First-principles data

formula	system	functional	remark	result
bare W(110)	Cl atom (in Cl2Mo; bonded to Mo, and to W of the surface; one of 2 alike) of reacted MoOCl4 (split into Cl2Mo (on W), O (on W) and 2 × Cl (on W)), coverage 0.88 per nm²	r2SCAN+rVV10	other products may be lower	bond length Cl-Mo 2.40 Å; bond length Cl-W (to the surface) 2.55 Å; height above the adsorbate-free surface's top heavy atom 2.7 Å
bare Mo(110)	Cl atom (bonded to Mo, and to 2 Mo of the surface) of intact adsorbed MoO2Cl2, coverage 0.89 per nm²	r2SCAN+rVV10	partly dissociated, with a bond stretched by over 18%; at best metastable, as a reacted form is lower	bond length Cl-Mo 2.71 Å; shortest bond length Cl-Mo (to the surface) 2.52 Å; longest bond length Cl-Mo (to the surface) 2.83 Å; height above the adsorbate-free surface's top heavy atom 2.4 Å